DFT results

compound; case; functional; remark; energy of mixing from MoSeTe and MoSTe as such sheets [meV/atom]
Mo4Se3STe4; two-dimensional structure; Stillinger-Weber (force field); doubtful: the cell and its end members may not have kept one structure; 0.599